Computed values

Al$_{2}$Pt$_{5}$Ni (I4/mmm, no. 139) by HSE06 (remark: doubtful: the cell and its end members may not have kept one structure) → energy relative to the composition-weighted average of Ni$_{3}$Al and Pt$_{3}$Al in their Pm$\bar{3}$m forms -78.34 meV per atom